Computed values

formula	space group	case	method	electron affinity [eV]
monoclinic Sr₂SnSbAs(001) surface	P2₁/m, no. 11	top layer SrSb, then Sn, from the bulk band edges	r²SCAN+rVV10	3.04